DFT results

With GGA-PBEsol, we obtain for orthorhombic CrPd<sub>6</sub>Ru<sub>2</sub> (space group Immm, No. 71) (remark: doubtful: the cell and its end members may not have kept one structure) a mixing energy relative to CrRu<sub>8</sub> and CrPd<sub>8</sub> in the I4/mmm structure of 102.7 meV/atom.